Calculations on a free-standing (-111) film of 6 cation layers cut from monoclinic (P21/c) ZrO2 (bare, doped with 1 Ge for Zr per 44 Å² cell, dopants in the second cation layer) with r2SCAN on r2SCAN+rVV10 geometries (remark: not checked against measurements) yield a solution energy (rutile GeO<sub>2</sub> consumed, monoclinic ZrO<sub>2</sub> formed) of 1.080 eV per Ge and a change in vacuum-level offset upon doping (face nearer the dopants minus far face) of -0.08 eV.